h-BN (P63/mmc), vacancy of B next to a vacancy of N, at the measured lattice, charge -1, spin 1/2, about C2v symmetry, nucleus: B with 3 N at 1.44 to 1.47 Å, 3.81 Å from the atom with the most spin, mean of 2 alike / HSE06 / ¹¹B nuclear quadrupole coupling eQV_zz/h 3.66 MHz / EFG asymmetry parameter η 0.11 / spin density integrated over the atom's Voronoi cell 0.004 electrons / local s-channel spin population (PAW-sphere projection) 0.001 electrons / p-orbital spin population in the atom's PAW sphere 0.002 electrons